formula; case; method; remark; ν̃_harm of the band's lowest-wavenumber component [cm-1]; ν̃_harm of the band's highest-wavenumber component [cm-1]
Q³ α-cristobalite SiO2(101) surface (4.9 SiOH nm⁻²); "band of the O-H stretch of weakly hydrogen-bonded OH bonded to Si (the highest in wavenumber of 3 such; 2 modes per cell) at the reacting site after the step Zr-O-H* + HfCl4 → Zr-O-HfCl3* + HCl (earlier: ZrCl4 binds at O-H and loses Cl as HCl, then H2O replaces the grafted group's Cl with OH, releasing HCl (three times)), cell area 1.6 nm²"; r²SCAN+rVV10; "such values missed their lab check in r2SCAN+rVV10; the product may have lower forms"; 3747; 3780